DFT results

At the r2SCAN level, cobalt impurity at the CSL Σ5 (310)[001] symmetric tilt boundary in fcc copper (areal solute density 1/0.81 nm⁻²) (remark: only its sign was checked against measurements) shows a Rice-Wang ΔW_sep per solute, most favorable free-surface site on either side of the fracture (< 0 embrittling) of 0.11 eV and an areal change in separation energy caused by the solute, for the most favorable site on either fracture surface of 0.02 J m⁻².
According to transition-state theory on RPBE//r2SCAN+rVV10, the etch step *NbF3 + *F → NbF4(g) (the Nb is an adatom, and takes F from the terrace) on Nb(110) with its terrace covered by 7.3 F per nm² (simulation cell with a 1.23 nm² cross-section parallel to the surface) (remark: not checked against measurements; the products lie above the transition state; the saddle may be that of another motion) has a lg(k/s⁻¹) for passage over the barrier at 25 °C of 8.9, a lg(k/s⁻¹) for passage over the barrier at 250 °C of 10.8 and a lg(k/s⁻¹) for passage over the barrier at 600 °C of 11.8.
According to r2SCAN+rVV10, wurtzite GaN alloyed with Zn and W at 12.5% and 4.17% of the cation sites, respectively (0 GPa, Ga40Zn6W2N48 quasirandom supercell, single configuration) has an ECN of Ga of 3.9, a d_mean(Ga), bond length of 1.941 Å, an ECN of Zn of 3.9, a d_mean(Zn), bond length of 2.018 Å, an ECN of W of 4.0 and a d_mean(W), bond length of 1.874 Å.
At the r2SCAN level, a peroxide defect (q = +2) formed by hole self-trapping in amorphous In-Zn oxide with In:Zn = 1:1 (within a few angstroms of a valence-band-edge oxygen atom, originally with zinc neighbors at 1.95, 1.97 and 2.16 Å and one indium at 2.17 Å) (remark: a learned potential made the glass; not checked against measurements, and a related check on crystals missed; one site in one model) shows a transition level ε(0/2+) measured down from the CBM of 0.80 eV and a transition level ε(0/2+) measured from the VBM of 0.04 eV.
According to PBEsol ΔSCF on r2SCAN+rVV10 geometries, an F atom (bonded to B, and to Ru of the surface) of intact adsorbed BF3 on Ru(0001), with a quarter layer of O in hcp hollows (2×2) (coverage 0.99 per nm²) (remark: its lab check passed, but had no case like this) has a F 1s binding energy (referenced to the Fermi level, calibrated to one measured line) of 684.88 eV.
At the r2SCAN on r2SCAN+rVV10 geometries level, the reaction Si-CH3 + HCl → Si-Cl + CH4 of one molecule with one Si-CH3 bond in methyl-terminated OSG (SiCOH) with Me/Si = 1.0 (Si22C22O33H66 cell) (at one 1.85 Å Si–C linkage selected for a low-energy saddle point, target Si bonded to 2 O and 2 C, leaving C to 3 H and 1 Si, with Si–C–X angles of 111°, 111° and 113°) (remark: barely checked against measurements; the glass is a bond-switching model; probably about 0.2 eV too low, to judge by coupled cluster on molecules) shows an E_TS (vs. free gas + empty glass) of 1.40 eV and an E_TS − E(lowest state of the molecule beside the bond) of 1.52 eV.
At the ωB97M-V/C-PCM//B3LYP-D4 level, the aqueous cleavage of the Si-O bond of SiF3-OSO2OH (a cluster model of SiO2 in sulfuric acid) by OH⁻ (3 further explicit waters, etchant at 1 mol/L, associative path) (remark: this method missed its lab check; the change with temperature is unreliable) shows a log10(k_Eyring/s⁻¹) per bond at 80 °C with 1 mol/L etchant of 9.7.
According to HSE06 + Boltzmann transport with a constant mean free path, AuH3Ti3 (space group Pm-3n) (r²SCAN geometry) (remark: the same calculation in r2SCAN missed its lab check) has an apparent charge-carrier density from the modulus of the mean Hall constant at 295 K of 0.512 ×10²² cm⁻³ and a μ_H(295 K) per nm of mean free path of 3.93 cm² V⁻¹ s⁻¹.
At the r2SCAN level, an O atom (bonded to 3 Ga; 3.87 Å from the defect) at interstitial H (charge -1; as H on metal; nearest metals Ga at 1.6 Å, Ga at 2.8 Å, Ga at 2.9 Å, Ga at 3.0 Å and Ga at 3.2 Å) in amorphous Ga2O3 (remark: such values missed their lab check; a learned potential made the glass; usually not the lowest form at this charge) shows a ¹⁷O NMR quadrupolar coupling parameter C_Q of 5.36 MHz and a quadrupolar asymmetry of 0.16.
At the B3LYP-D4/C-PCM level, the reaction intermediate for cleavage of the Sc–N bond in Sc(OH)2(H2O)-NHSc(OH)2(H2O) (ScN cluster model) by HCl in aqueous solution (3 further explicit waters, etchant at 1 mol/L, its parts already together, a path on which the metal first binds the new group; at this point: with the bond whole and a new group other than water on the metal) shows a scandium–nitrogen separation along the bond to the leaving group of 2.182 Å, a new-bond length d(Sc–Cl) of 2.472 Å and an angle subtended at the central atom by the added group and the leaving group of 98 °.
According to LDA, a tetragonal (P42/nmc) HfO2 supercell with 6.25 Al atoms per 100 cation sites and 1.56 compensating vacancies per 100 O sites, with the dopants filling consecutive cation planes stacked along [001] of the polar phase (Hf30Al2O63 supercell, zero stress) (remark: the same calculation in r2SCAN+rVV10 missed its lab check; the tetragonal cell is distorted, and is tetragonal only on average) has an average low-frequency dielectric constant at constant strain of 26.7, a lowest principal static κ at fixed strain of 19.6, an intermediate principal component of the static permittivity tensor (clamped) of 29.6 and a largest principal static ε_r at constant strain of 31.0.
According to PBEsol on HSE06 geometries, a pair made of a C-on-Si substitution and the H interstitial in zinc-blende GeSi (an ordered alloy, charge 0, spin 1/2, about C3v symmetry, nucleus: Ge with 1 H at 2.16 Å and 3 Si at 2.35 Å, with the most spin) has a spin density integrated over the atom's Voronoi cell of 0.311 electrons.
At the optB88-vdW//rev-vdW-DF2 level, CH3O adsorbed on Ni-terminated δ-Ni2Si(100) (axes b < a < c) (1.05 nm² of surface per periodic cell) (remark: not checked against measurements; the surface itself rearranges) shows a mean formation energy per adsorbate at 8.6 per nm², referenced to CH4(g), H2O(g) and H2(g) of 0.55 eV and a mean formation energy per adsorbate at 9.6 per nm², referenced to CH4(g), H2O(g) and H2(g) of 0.63 eV.
At the HSE06 level, vacant O site near the boundary between non-crystalline Al2O3 and non-crystalline InGaZn4O7 (1.0 Å into the amorphous InGaZn4O7 from interface 1, total charge +1, reaction: H in the O vacancy → the vacancy + H on a nearby anion) (remark: one path at one site in one model; not checked against measurements) shows a forward barrier height of 1.77 eV, an activation energy for the reverse reaction, E_a,r of 1.57 eV and a reaction energy, ΔE of 0.20 eV.
At the r2SCAN level, Hf0.5Zr0.5O2 with the monoclinic P21/c crystal structure (Hf16Zr16O64 SQS supercell, one configuration, matched to the polar phase's (101) plane at -2% biaxial strain, own lowest-energy orientation) (remark: not checked against measurements; the monoclinic phase is strongly distorted) shows an average low-frequency dielectric constant at constant strain of 31.3, a static permittivity normal to the film (at fixed strain, with its long axis at about 45° to the film's normal, its twofold axis in the film's plane and the normal within its acute angle) of 23.6, a mean optical dielectric constant of 4.69, a lowest principal static κ at fixed strain of 16.8, an intermediate principal component of the static permittivity tensor (clamped) of 25.0 and a largest principal static ε_r at constant strain of 52.2.
According to r2SCAN with HSE06 band edges, the Cu interstitial in Al2MgO4 spinel (space group Fd-3m) (growth conditions chosen to minimise the dopant's formation energy, Cu chemical potential 0 eV referenced to the element) (remark: a lower state may be missing; not checked against measurements) has a charge-state +2 formation energy (E_F at the VB maximum) of -1.25 eV, a charge-state +1 formation energy (E_F at the VB maximum) of 1.12 eV, a charge-state -1 formation energy (E_F at the VB maximum) of 14.26 eV and a ΔH_f (E_F = E_VBM + E_g/2) of 4.72 eV.